{"compound": "CH3CH(CH3)C(CH3)CH3* → CH3C(CH3)C(CH3)CH3* + H* on Ru(10-15)", "method": "harmonic transition-state theory on RPBE//rev-vdW-DF2", "log10(k_1/s⁻¹), forward step, T = 200 °C": 13.0, "log10(k_1/s⁻¹), forward step, T = 300 °C": 13.1, "log10(k_1/s⁻¹), forward step, T = 400 °C": 13.1, "lg(k_rev/s⁻¹) at 300 °C, site-normalised, unit coverages": 6.4}
{"compound": "reaction MoO(PhMe)* → Mo(PhMe)* + O* on Mo(110)", "method": "harmonic transition-state theory on RPBE//rev-vdW-DF2", "remark": "the saddle has no imaginary mode on a rigid slab", "log10(k_1/s⁻¹), forward step, T = 200 °C": 6.3, "log10(k_1/s⁻¹), forward step, T = 300 °C": 7.5, "log10(k_1/s⁻¹), forward step, T = 400 °C": 8.3, "lg(k_rev/s⁻¹) at 300 °C, site-normalised, unit coverages": 6.1}